Computed values

crystal & symmetry & system & theory & result \\
\hline
PtNd2BaO5 & P4/mbm & (001) slab, outermost layer a half layer of O, subsurface Nd2O and, on the other side, outermost layer a half layer of O, subsurface BaPt & r²SCAN & average surface formation energy 1.53 J m-2; lowest empty surface level below the bottom of the conduction band 1.60 eV; mean direction-averaged surface stress (tensile positive) -0.1 N/m \\
C8H12CoN2O4S & Pmc21 & (100) slab, outermost layer O, subsurface CoSO2 and, on the other side, outermost layer H, subsurface N & r2SCAN+rVV10 & average surface formation energy 0.56 J m-2; mean direction-averaged surface stress (tensile positive) 0.6 N/m \\
Ba2Ir3PdSb4 & P-4m2 & (100) surface, ending in BaIr2Sb2 over BaIrPdSb2 and, on the other side, ending in BaIrPdSb2 over BaIr2Sb2 & r²SCAN & average surface formation energy 0.75 J m-2; mean direction-averaged surface stress (tensile positive) 1.6 N/m \\
Sn4Ir4Sr3 & I-43m & (110) slab, outermost layer SrIr2Sn2, subsurface Ir and, on the other side, outermost layer Ir, subsurface Sn & r²SCAN & average surface formation energy 1.13 J m-2; mean direction-averaged surface stress (tensile positive) 0.8 N/m \\
Yb3AuIn3Ge2 & P-62m & (11-20) surface, ending in half a plane of In over AuGe2 and, on the other side, ending in half a plane of In over In & r²SCAN & average surface formation energy 1.02 J m-2; mean direction-averaged surface stress (tensile positive) 0.9 N/m \\
SnRhCuS4 & Imma & (011) slab, outermost layer Sn, subsurface Cu and, on the other side, outermost layer Cu, subsurface 4 S & r²SCAN & average surface formation energy 0.57 J m-2; mean direction-averaged surface stress (tensile positive) 0.2 N/m \\
BaGa4Se7 & Pc & (011) surface, ending in Ga over Ga and Se and, on the other side, ending in BaSe over Ga & r2SCAN+rVV10 & average surface formation energy 0.62 J m-2; mean direction-averaged surface stress (tensile positive) 0.3 N/m \\
Ni3Pt4 & R3 & (0001) surface, ending in Ni3Pt4 over Ni3Pt4 & r²SCAN & average surface formation energy 1.72 J m-2; mean direction-averaged surface stress (tensile positive) 3.4 N/m \\
ZnSr2O3 & Pnma & (001) slab, outermost layer Sr, subsurface O and, on the other side, outermost layer Zn, subsurface O & r²SCAN & average surface formation energy 0.84 J m-2; lowest empty surface level below the bottom of the conduction band 0.38 eV; mean direction-averaged surface stress (tensile positive) 1.5 N/m \\
Y3Mg3IrPd2 & P-62m & (0001) surface, ending in Y3Ir over Mg3Pd2 and, on the other side, ending in Mg3Pd2 over Y3Ir & r²SCAN & average surface formation energy 1.19 J m-2; mean direction-averaged surface stress (tensile positive) 0.8 N/m \\
Ba6Ga5N & R-3c & (10-11) surface, ending in Ga over Ba, Ba (out of Ba2Ga) and Ba and, on the other side, ending in Ga over Ba, BaGa (out of Ba2Ga) and Ba & r²SCAN & average surface formation energy 0.65 J m-2; mean direction-averaged surface stress (tensile positive) 0.3 N/m \\
SrGa3B4O12 & R32 & (11-20) slab, outermost layer O, subsurface 2 O and Ga and, on the other side, outermost layer 4 O, subsurface 2 Ga & r²SCAN & average surface formation energy 1.05 J m-2; mean direction-averaged surface stress (tensile positive) 2.5 N/m \\
C15 Co2Hf & - & (110) slab, outermost layer HfCo, subsurface Co and, on the other side, outermost layer Co, subsurface HfCo & r²SCAN & average surface formation energy 2.63 J m-2; mean direction-averaged surface stress (tensile positive) 1.6 N/m \\
SnCoRh2 & I4/mmm & (101) slab, outermost layer Sn, subsurface Rh and, on the other side, outermost layer Rh, subsurface Co & r²SCAN & average surface formation energy 1.96 J m-2; mean direction-averaged surface stress (tensile positive) 3.3 N/m \\
PdMg2O4 & Cmmm & (010) slab, outermost layer O, subsurface 2 Mg and, on the other side, outermost layer PdO2, subsurface O & r²SCAN & average surface formation energy 1.36 J m-2; energy of filled surface states above the top of the valence band 0.70 eV; lowest empty surface level below the bottom of the conduction band 0.36 eV; mean direction-averaged surface stress (tensile positive) 1.2 N/m \\
Mn3Sr2As2O2 & I4/mmm & (110) slab, outermost layer Mn (out of Mn2O2), subsurface Sr2MnAs2 and, on the other side, outermost layer MnO2 (out of Mn2O2), subsurface Sr2MnAs2 & r²SCAN & average surface formation energy 1.49 J m-2; mean direction-averaged surface stress (tensile positive) 0.9 N/m \\
Sn2Ca6Ge & P-62m & (11-21) slab, outermost layer a half layer of Sn, subsurface CaGe and, on the other side, outermost layer a half layer of Sn, subsurface 2 Ca & r²SCAN & average surface formation energy 0.80 J m-2; mean direction-averaged surface stress (tensile positive) 0.5 N/m \\
RbAu5 & P6/mmm & (0001) surface, ending in 3 Au over RbAu2 and, on the other side, ending in RbAu2 over 3 Au & r²SCAN & average surface formation energy 0.85 J m-2; mean direction-averaged surface stress (tensile positive) 1.6 N/m \\
Mg3Y2La3 & Immm & (011) slab, outermost layer Mg, subsurface La and Y and, on the other side, outermost layer La, subsurface Y & r²SCAN & average surface formation energy 0.90 J m-2; mean direction-averaged surface stress (tensile positive) 0.6 N/m \\
AlPSe3S & P1 & (021) surface, ending in 2 Se over AlP and, on the other side, ending in SeS over AlP & r2SCAN+rVV10 & average surface formation energy 0.50 J m-2; energy of filled surface states above the top of the valence band 0.39 eV; mean direction-averaged surface stress (tensile positive) 0.4 N/m \\
Cr3Si-type V3Ge & - & (110) slab, outermost layer Ge, subsurface V and, on the other side, outermost layer V, subsurface V and V & r²SCAN & average surface formation energy 2.37 J m-2; mean direction-averaged surface stress (tensile positive) 1.8 N/m \\
PtRh3Y2 & R-3m & (10-11) slab, outermost layer a half layer of Y, subsurface Rh and, on the other side, outermost layer a half layer of Y, subsurface Rh2Pt & r²SCAN & average surface formation energy 1.84 J m-2; mean direction-averaged surface stress (tensile positive) 1.9 N/m \\
SrIn4 & C2/m & (001) surface, ending in In over In and In and, on the other side, ending in Sr over In & r²SCAN & average surface formation energy 0.62 J m-2; mean direction-averaged surface stress (tensile positive) 1.3 N/m \\
low-temperature Ir2LaSi2 & - & (001) slab, outermost layer La, subsurface Si and, on the other side, outermost layer Si, subsurface 2 Ir & r²SCAN & average surface formation energy 1.40 J m-2; mean direction-averaged surface stress (tensile positive) 1.0 N/m \\
LaVOSe2 & C2/m & (100) surface, ending in half a plane of Se over O and, on the other side, ending in half a plane of Se over Se and 2 V & r²SCAN & average surface formation energy 0.80 J m-2; mean direction-averaged surface stress (tensile positive) 1.0 N/m \\
Y6PdZn5 & Immm & (001) surface, ending in Y2PdZn over Y2Zn2 and, on the other side, ending in Y2Zn2 over Y2Zn2 & r²SCAN & average surface formation energy 1.15 J m-2; mean direction-averaged surface stress (tensile positive) 1.0 N/m \\
Co21Mn2B6 & Fm-3m & (110) slab, outermost layer Co, subsurface 4 Co and, on the other side, outermost layer Mn2Co7B2, subsurface Co & r²SCAN & average surface formation energy 2.55 J m-2; mean direction-averaged surface stress (tensile positive) 1.9 N/m \\
AlFeMn2 & Imm2 & (112) slab, outermost layer AlFeMn2, subsurface AlFeMn2 & r²SCAN & average surface formation energy 1.93 J m-2; mean direction-averaged surface stress (tensile positive) 0.2 N/m \\
Ag2ZnSnTe3S & Cm & (110) surface, ending in half a plane of Te over Zn and, on the other side, ending in half a plane of Te over Ag & r2SCAN+rVV10 & average surface formation energy 0.51 J m-2; mean direction-averaged surface stress (tensile positive) 0.5 N/m \\
tungsten aluminum boride MAB phase & - & (110) slab, outermost layer a half layer of Al, subsurface B and, on the other side, outermost layer a half layer of Al, subsurface W & r²SCAN & average surface formation energy 3.02 J m-2; mean direction-averaged surface stress (tensile positive) 2.4 N/m \\
Pt4BaGe12 & Im-3 & (211) slab, outermost layer Ge, subsurface Ge and BaPt2 and, on the other side, outermost layer Ge, subsurface Ge and Ge & r²SCAN & average surface formation energy 1.07 J m-2; mean direction-averaged surface stress (tensile positive) -0.5 N/m \\
Pt2TmSi2 & I4/mmm & (001) slab, outermost layer Tm, subsurface Si and, on the other side, outermost layer Si, subsurface 2 Pt & r²SCAN & average surface formation energy 1.73 J m-2; mean direction-averaged surface stress (tensile positive) 0.0 N/m \\